DFT results

Calculations on C16F8I2 (P2_1/c, no. 14) with r2SCAN+D3(BJ)-ATM yield an electron band mass of 2.58 m₀.

With r2SCAN, we obtain for Na2SnI4 (Cmmm, no. 65) an electron band mass of 0.48 m₀.

Experiment gives P (black phosphorus, Cmce) at ambient pressure an electron mass of 0.103 m_e (single crystal, cyclotron mass, field perpendicular to bc plane, 1.3-3.2 meV, cyclotron resonance). Calculations on P (R-3m, no. 166) (under 6 GPa pressure) with r2SCAN+D3(BJ) yield an electron band mass of 0.21 m₀.

Calculations on Cs2InI5 (P4/mmm, no. 123) with r2SCAN yield an electron band mass of 0.43 m₀.

Calculations on Na2Ga2SeTe3 (Fmm2) with PBEsol yield an electron band mass of 0.23 m₀.

Calculations on thiogallate-type CdAl2S4 with LDA yield an electron band mass of 0.27 m₀.

Calculations on MgHg2Te3 (Cc, no. 9) with TM yield an electron band mass of 0.06 m₀.

With LDA+U, we obtain for Li3WO3H3 (R3, no. 146) (remark: doubtful) an electron band mass of 3.31 m₀.

Calculations on C8H18N2Te4 (C2/m, no. 12) with HSE06+D3(BJ) yield an electron band mass of 1.20 m₀.

In the lab, SnSe2 (P-3m1) shows an electron mass of 2.9 m_e (trigonal, density-of-states). Calculations on 1T-SnSe2 (P-3m1, no. 164) with N12-SX yield an electron band mass of 0.37 m₀.

With rVV10, we obtain for C10H4N4S4 (P21/c) (at 2 GPa) an electron band mass of 2.74 m₀.

With LDA, we obtain for CaLiBi (P4/nmm, no. 129) an electron band mass of 0.52 m₀.

With mTASK, we obtain for ZrGeSi2O8 (Pm, no. 6) an electron band mass of 0.82 m₀.

Measurements on unstrained Ar (solid, Fm-3m) find an electron mass of 0.45 m_e (from Wannier series of methyl iodide impurity, impurity absorption spectra). With GLLB-SC, we obtain for fcc Ar (biaxial ε_∥ = +1.6%, (111) plane) an electron band mass of 0.65 m₀.

With r2SCAN, we obtain for HfO2 (Pa-3, no. 205) (in the unit cell of PtO2) an electron band mass of 0.58 m₀.

With rVV10, we obtain for C10H14O4Pt (P-1, no. 2) (under 3 GPa pressure) an electron band mass of 1.96 m₀.